Calculations on a surface Ru atom (bonded to H and 9 Ru, and to N and Si of the adsorbate; 1.1 Å below the adsorbate-free surface's top heavy atom; one of 2 alike) beside reacted trisilylamine (split into H4NSi3 (on O and Ru) and 5 × H (on Ru)) on 0.25 ML O(hcp)/Ru(0001)-(2×2) (coverage 0.99 per nm²) with r2SCAN ΔSCF on r2SCAN+rVV10 geometries (remark: its lab check passed, but had no case like this; other products may be lower) yield a Ru 3d5/2 core-level binding energy (CLBE, Fermi-level reference, aligned to one measured peak) of 279.91 eV, a Ru 3d5/2 chemical shift referenced to the substrate's own Ru 3d5/2 line of -0.08 eV, a Ru 3d5/2 core-level shift excluding final-state screening, relative to the same line of the substrate of -0.07 eV and a ΔBE_final(Ru 3d5/2) vs. substrate peak of -0.01 eV. Calculations on a surface Ru atom (bonded to 6 Al and 4 Ru, and to N of the adsorbate; 0.2 Å above the adsorbate-free surface's top heavy atom) beside intact adsorbed N2 on bare, unpassivated (110) RuAl (coverage 1.00 per nm²) with r2SCAN ΔSCF on r2SCAN+rVV10 geometries (remark: its lab check passed, but had no case like this; its calibration, in a metal, may not carry over) yield a Ru 3d5/2 core-level binding energy (CLBE, Fermi-level reference, aligned to one measured peak) of 279.10 eV.